[MACE-MPA-0 (machine-learned potential)] AuAl [P4/nmm], neutral aluminum-site vacancy, Al-rich limit, 32-atom supercell: E_form = 0.87 eV
[PET-OMAD-S (machine-learned potential)] Ga3Al3NAs5 [Pm], neutral arsenic-site vacancy (site 4 of 5), 24-atom supercell, elemental reference states: E_form = 2.32 eV
[mBEEF] Sr2Ir3AgSn4 [P-4m2], neutral iridium on the tin site (site 2 of 3), 30-atom supercell, elemental reference states (remark: doubtful: it includes the strain energy of another functional's geometry): E_form = 1.98 eV
[HSE06 hybrid DFT] WMo3Se6Te2 [P-6m2], neutral selenium-site vacancy (site 3 of 3), 36-atom supercell, elemental reference states (remark: doubtful: it includes the strain energy of another functional's geometry): E_form = 3.32 eV
[DFT (PBEsol)] Mg3Cd3Zn2O8 [Amm2], neutral oxygen-site vacancy (next to 2 Mg and 4 Zn), 32-atom supercell, elemental reference states: E_form = 4.62 eV
[r²SCAN+D3(BJ)-ATM] Cd6ZnS7 [I-4m2], neutral sulfur-site vacancy (site 1 of 4), 28-atom supercell, elemental reference states: E_form = 3.01 eV
[HSE06 hybrid DFT] Sc6In2N [Fm-3m], neutral hydrogen in an interstitial position, 36-atom supercell, elemental reference states (remark: doubtful: it includes the strain energy of another functional's geometry): E_form = -0.59 eV
[SevenNet-l3i5 (machine-learned potential)] CaMgIn [P31m], neutral magnesium on the calcium site, 27-atom supercell, elemental reference states (remark: doubtful: it relaxed to a cell whose proportions differ from the given one's by over 8%): E_form = 0.88 eV
[MACE-MPA-0+D3(BJ) (machine-learned potential)] Ga2Al5P5As2 [Cm], neutral aluminum-site vacancy (site 5 of 5), 28-atom supercell, elemental reference states: E_form = 3.52 eV
[HSE06 hybrid DFT] Sc3ZrO [Cm], neutral zirconium-site vacancy (13-fold site), 30-atom supercell, elemental reference states (remark: doubtful: it includes the strain energy of another functional's geometry): E_form = 1.99 eV
[r²SCAN-L] scandium tantalate (ScTaO4) [P2/m], neutral tantalum on the scandium site, 24-atom supercell, elemental reference states (remark: doubtful: it includes the strain energy of another functional's geometry): E_form = 4.31 eV
[DFT (PBEsol)] SrAuF4 [I4/mcm], neutral interstitial gold, 24-atom supercell, elemental reference states: E_form = 1.66 eV
[HSE06 hybrid DFT] antiperovskite Sm3AlC, neutral aluminum-site vacancy, 40-atom supercell, elemental reference states (remark: doubtful: it includes the strain energy of another functional's geometry): E_form = 2.29 eV
[DFT (PBEsol)] Ca4ZnAl [P4/mmm], neutral aluminum on the zinc site, 24-atom supercell, elemental reference states (remark: doubtful): E_form = 0.09 eV
[rev-vdW-DF2] YScIn2N4 [P2/m], neutral nitrogen-site vacancy (next to 3 In, 2 Sc and 1 Y), 32-atom supercell, elemental reference states (remark: doubtful: it includes the strain energy of another functional's geometry): E_form = 2.66 eV
[r²SCAN+rVV10] NbRuFePt [Pmmm], neutral niobium on the ruthenium site, 32-atom supercell, elemental reference states (remark: doubtful: it includes the strain energy of another functional's geometry): E_form = 0.79 eV
[r²SCAN+D3(BJ)-ATM] C3Se2Cl4 [P21/m], neutral Se vacancy, 36-atom cell, from the pure elements: E_form = 1.95 eV
[DFT (PBEsol)] La5InTe4 [I4/m], neutral interstitial indium, 30-atom supercell, elemental reference states: E_form = 2.53 eV
[DFT (PBEsol)] Sn3Ge4Si5 [Cm], neutral germanium-site vacancy (site 3 of 4), 24-atom supercell, elemental reference states: E_form = 1.46 eV
[DFT (PBEsol)] Sr2ZnGa4Ge3 [P-4m2], neutral Zn interstitial, 40-atom cell, from the pure elements: E_form = 1.76 eV
[DFT-LDA] Zr3Ti4NiSi8 [Pm], neutral titanium-site vacancy (7-fold site), 32-atom supercell, elemental reference states (remark: doubtful: it includes the strain energy of another functional's geometry): E_form = 3.59 eV
[HSE06 hybrid DFT] BaRhPd2Ga4 [R-3m], neutral Ga vacancy (13-fold site), 32-atom cell, from the pure elements (remark: doubtful: it includes the strain energy of another functional's geometry): E_form = 1.62 eV
[DFT-LDA] Cs2AgCl [Cmcm], neutral Cl vacancy, 40-atom cell, from the pure elements (remark: doubtful: it includes the strain energy of another functional's geometry): E_form = 4.49 eV
[DFT (PBEsol)] zirconium monochloride (ZrCl), neutral chlorine-site vacancy in a sheet, Zr-rich limit, 36-atom supercell: E_form = 0.95 eV
[HSE06 hybrid DFT] Ga3AlP3Sb [Amm2], neutral Al-on-P antisite (next to 4 Ga), 32-atom cell, from the pure elements (remark: doubtful: it includes the strain energy of another functional's geometry): E_form = 2.72 eV
[LAK] MgZnO2 [C222], neutral magnesium-site vacancy (site 2 of 2), 24-atom supercell, elemental reference states (remark: doubtful: it includes the strain energy of another functional's geometry): E_form = 8.62 eV
[vdW-DF-cx] In2Ga3PSb4 [Cm], neutral Ga vacancy (next to 3 P and 1 Sb), 30-atom cell, from the pure elements (remark: doubtful: it includes the strain energy of another functional's geometry): E_form = 2.21 eV
[DFT-LDA] Si3GeSn2 [P3m1], neutral silicon on the tin site (site 4 of 4), 36-atom supercell, elemental reference states (remark: doubtful: it includes the strain energy of another functional's geometry): E_form = 0.07 eV
[DFT (PBEsol)] Li2PbGeCl6 [R3], neutral Ge-on-Li antisite (site 2 of 2), 40-atom cell, from the pure elements: E_form = 4.69 eV
[r2SCAN meta-GGA] InGa6AlN8 [P3m1], neutral gallium-site vacancy (site 2 of 6), 48-atom supercell, elemental reference states: E_form = 7.19 eV
[DFT (PBEsol)] ζ-vanadium pentoxide, neutral oxygen-site vacancy (site 7 of 8), O-rich limit, 42-atom supercell (remark: doubtful): E_form = 1.74 eV
[vdW-DF2] AgSbSe3 [C2/m], neutral selenium on the silver site, 30-atom supercell, elemental reference states (remark: doubtful: it includes the strain energy of another functional's geometry): E_form = 0.90 eV